Simulation summary

With DFT-r2SCAN, we obtain for YFeNiSi<sub>2</sub> in I-4m2 a net magnetic moment μ of 0.00 μ_B/atom.